The reaction O-Hf(C5H5)(OH)2* + H2O → O-Hf(OH)3* + CpH (co-reactant's ligand exchange; following O-H* + HfCp(NMe2)3 → O-Hf(C5H5)(NMe2)2* + HNMe2 and then O-Hf(C5H5)(NMe2)2* + H2O → O-Hf(C5H5)(NMe2)(OH)* + HNMe2 and then O-Hf(C5H5)(NMe2)(OH)* + H2O → O-Hf(C5H5)(OH)2* + HNMe2; the grafted Hf is bonded to one O of the surface) on SiO2(101) surface (α-cristobalite) bearing 4.9 OH/nm² as single silanols (1.63 nm² supercell) was studied in transition-state theory on ωB97M-V//r2SCAN+rVV10 (remark: r2SCAN+rVV10 missed its lab check on barriers; a higher saddle may lie on the way), where its log10 of the rate of crossing the barrier in s⁻¹ (from the gas at 1 Torr, per free site, 100 °C) equals -6.9, its log10 of the rate of crossing the barrier in s⁻¹ (from the gas at 1 Torr, per free site, 200 °C) equals -5.0, its log10 of the rate of crossing the barrier in s⁻¹ (from the gas at 1 Torr, per free site, 300 °C) equals -3.7, its log10 of the rate of crossing the barrier in s⁻¹ (from the gas at 1 Torr, per free site, 400 °C) equals -2.8, its log10 of the rate constant of crossing the barrier in s⁻¹ (from the adsorbed state, 100 °C) equals -4.4 and its log10 of the rate constant of crossing the barrier in s⁻¹ (from the adsorbed state, 200 °C) equals -0.7.
Within transition-state theory on rev-vdW-DF2//r2SCAN+rVV10, the etch step (*Si)SiH(OH)2 + HF(g) → *SiH + SiHF(OH)2(g) (HF breaking the last Si-Si back bond) on Si(111) with a monolayer of H (one on each outermost Si atom) (cell area 1.15 nm²) (remark: r2SCAN+rVV10 missed its lab check on barriers) is found to have a log10 of the rate of crossing the barrier in s⁻¹ (from the gas at 1 Torr, per free site, 25 °C) of -13.8, a log10 of the rate of crossing the barrier in s⁻¹ (from the gas at 1 Torr, per free site, 250 °C) of -6.9, a log10 of the rate of crossing the barrier in s⁻¹ (from the gas at 1 Torr, per free site, 600 °C) of -3.2, a log10 of the rate constant of crossing the barrier in s⁻¹ (from the adsorbed state, 25 °C) of -10.2, a log10 of the rate constant of crossing the barrier in s⁻¹ (from the adsorbed state, 250 °C) of -0.6 and a log10 of the rate constant of crossing the barrier in s⁻¹ (from the adsorbed state, 600 °C) of 4.6.